Crystal	Space group	System	Functional	Remark	Result
magnesium monoxide (MgO)	-	N at the O position, N↑ − N↓ equivalent to 0 μB at q = +3 and 1 μB at q = +2	r²SCAN	it has rearranged away from the named sites; the spin is unsure; one charge is never the lowest (negative U); the carrier changes its orbital on the way; one vibration describes it poorly; one charge would lose its carrier to a band; such barriers missed their lab check, and real ones can be far lower	classical barrier for hole capture at charge state +2 (configuration-coordinate diagram) 1.31 eV
zinc monoxide (ZnO)	-	pair made of Cu at the Zn position and Al at the Zn position, charge state 0, C1 symmetry	PBEsol at r2SCAN's lattice	the structure may be metastable in r2SCAN	average Al–O bond length over 4 bonds to the defect Al 1.798 angstrom
AlInP2	P-4m2	Cr at the In position	HSE	this method missed its lab check on levels	ZPL (e⁻ capture at q = 0) 1.25 eV; Franck–Condon shift for electron capture at charge 0 0.22 eV; mean energy of the phonons coupled to electron capture by a center of charge 0 38 meV; lower bound on the Huang–Rhys factor S for electron capture in charge state 0 5.6; classical NMP barrier (e⁻ capture, initial charge state 0) 1.25 eV; PL peak position for radiative electron capture by the 0 charge state 1.04 eV
reaction of ZnCl2 with Si2Cl6 to form Zn(SiCl3)Cl and SiCl4 in the gas phase	-	-	ωB97X-D3(BJ)	-	Zn-Si bond length in the first product (bond formed by the reaction) 2.33 angstrom; Zn-Si Mayer BO (bond formed, product 1) 0.90; partial atomic charge (Hirshfeld) on Zn in product 1 0.45 e; length of the newly formed Si–Cl bond in the second product 2.02 angstrom; Mayer's bond order for the new silicon-chlorine bond in the second-listed product 1.25; q_Hirshfeld(Si) in product 2 0.34 e
o-phase Hf0.5Zr0.5O2 MIM stack (TiN(111) electrodes, O excess of 5.6 atoms nm⁻²)	-	O atom (bonded to 2 Hf at 2.10 to 2.29 Å and 3 Ti at 2.14 to 2.40 Å; 3.3 Å from the defect's centre; 1.5 Å outside the electrode's outer plane that the polarization points towards) at F on O's site (3.8 Å into the orthorhombic Hf0.5Zr0.5O2 from the electrode's outer plane that the polarization points towards) in a stack	LAK ΔSCF on r2SCAN geometries	atoms' shifts narrowly missed their lab check; one small model of the interface; the oxide has a head-to-head domain wall	O 1s BE shift vs. the same atom without the defect 0.05 eV
wurtzite AlN	P63mc	Os on Al's site, charge +3, spin 1, about C3v symmetry, nucleus: N with 1 Os at 1.86 Å and 3 Al at 2.00 to 2.03 Å, 1.86 Å from the atom with the most spin, mean of 3 alike	r2SCAN on HSE06 geometries	in a test radical the isotropic part was over 25% off the all-electron value	¹⁴N Fermi contact hyperfine constant 3.27 MHz; nitrogen-14 anisotropic hyperfine parameter (A∥ − a)/2 -2.17 MHz
zinc-blende ZnS	-	Ag at an interstitial site	HSE	-	minimum Ag–S interatomic distance in charge state +1 2.44 angstrom; minimum Ag–S interatomic distance in charge state -1 2.35 angstrom
bare NiAl(110) surface	-	ordered monolayer of the phosphonic acid C11H26NO3P (R-PO(OH)2 → RPO3H* + ½ H2, R = 11-aminoundecyl), 3.46 molecules/nm², 2 per cell	rev-vdW-DF2	-	no. of gauche bonds in tails 0 per cell; average number of molecule–surface bonds 2 per molecule; bond length ⟨r(O_mol–Al_surf)⟩ 1.89 angstrom
iridium(IV) oxide (IrO2)	P4_2/mnm	C interstitial migration, in its stable configuration C displaces O and occupies its site, along [001], where diffusion is fastest, CH4 and H2 partial pressures of 1 bar each, dilute limit assumed, compound formation neglected	r2SCAN+rVV10 + harmonic transition-state theory on rescaled r2SCAN geometries and vibrations	not checked against measurements	base-10 logarithm of the permeability in atoms per meter per second at 100 °C -61.2; base-10 logarithm of the permeability in atoms per meter per second at 400 °C -21.6; base-10 logarithm of the permeability in atoms per meter per second at 800 °C -3.1
monoclinic ZrO2	P21/c	C on O's site next to Ca on Zr's site, charge +4, at a 3-fold site of O, C1 symmetry, local vibrational mode: the 2nd highest of 4	PBEsol at r2SCAN's lattice	its lab check passed, but had no case like this	ω_harm 1427 cm-1
Si–N bond cleavage by aqueous HF2⁻ in the silicon nitride cluster model SiF3-NHSiH3	-	4 added explicit waters, c(etchant) = 1 mol/L, associative path instead of the lowest path located	ωB97M-V/C-PCM//B3LYP-D4	this method missed its lab check; ωB97M-V's Si-N barriers are far below those from measured etch rates	largest free energy barrier at 25 °C measured from the reactants or any preceding minimum 40.2 kJ/mol
polar orthorhombic (Pca21) Hf0.5Zr0.5O2 with Ca on 3.12% of the cation sites, compensating vacancies on 1.56% of the O sites and uncompensated vacancies on 1.56% of the O sites	-	stress-free, one quasi-random Zr16Hf15CaO62 cell, single domain, axis 1 the long one and 3 along the polarization as counted from fluorite	r2SCAN+rVV10	not checked against measurements	piezoelectric coefficient e33 -1.12 C m⁻²; piezoelectric coefficient e31 -1.04 C m⁻²; piezoelectric coefficient e32 -1.28 C m⁻²; piezoelectric coefficient e15 -0.04 C m⁻²; piezoelectric coefficient e24 0.78 C m⁻²
decomposition of surface-bound NH3 to surface-bound NH2 and H on Ru(0001) with 11.8 coadsorbed F atoms per nm²	-	supercell area of 1.02 nm²	harmonic transition-state theory on RPBE//rev-vdW-DF2	the barrier may be too high, as the path starts above the reactants' lowest state	log10 of the forward rate coefficient in s⁻¹ at 200 °C -15.0; log10 of the forward rate coefficient in s⁻¹ at 300 °C -10.2; log10 of the forward rate coefficient in s⁻¹ at 400 °C -6.8; log10 of the reverse rate constant in s⁻¹ at 300 °C, per site at unit coverages 5.7; common logarithm of the reaction probability per surface collision from the gas phase at 300 °C, layer blocking not included -15.1
Co/Si-terminated CoSi2(110) with adsorbed CHN(CH)CH2CH2N	-	-	rev-vdW-DF2	-	q_Bader(ads) -2.85 e; adsorption-induced work function shift Δφ for a surface area of 1.21 nm² per adsorbate -0.85 eV; ω_max of the adsorbate (harmonic) 3011 cm-1
tellurantimony (diantimony tritelluride)	-	Fe at an interstitial site	r2SCAN+rVV10 with HSE06 band edges	an unsure finite-size correction; a lower state may be missing; spin-orbit coupling matters here, and is left out; less sure for a partly filled d or f shell; this method missed its lab check	ε(+1/0) − E_v 0.36 eV; E_c − ε(+1/0) 0.08 eV
(101) surface of α-cristobalite SiO2 with a single-silanol density of 4.9 nm⁻²	-	C atom (in C5H5MgO3; bonded to H, 2 C and Mg) of the adsorbed product of the step O-Mg(C5H5)* + O3 → O-Mg(C5H5O3)* (earlier: MgCp2 binds at O-H and loses Cp as CpH), θ = 0.61 nm⁻²	r2SCAN ΔSCF on r2SCAN+rVV10 geometries	not checked against measurements; the product may have lower forms	chemical shift of the C 1s binding energy against C with H, 2 C and Mg neighbours in magnesocene vapour -1.63 eV; initial-state effect on the C 1s BE shift relative to the C atom bonded to H, 2 C and Mg in MgCp2 vapor -0.92 eV; ΔE_FS(C 1s) relative to C bonded to H, 2 C and Mg in gaseous Mg(C5H5)2 -0.71 eV